DFT results

indium gallium zinc oxide (R3m), H on the O site (H$_{\mathrm{O}}$), ordered model, (1 Ga + 3 Zn)-coordinated O site, charge +1 | HSE06 | d(H–Zn) for the 3 closest Zn atoms 1.92 angstrom | k$_{stretch}$(H–Zn) for the 3 nearest Zn atoms -0.1 eV/Å² | distance between H and its nearest Ga neighbour 2.66 angstrom | k$_{stretch}$(H–Ga) for the nearest Ga -0.5 eV/Å²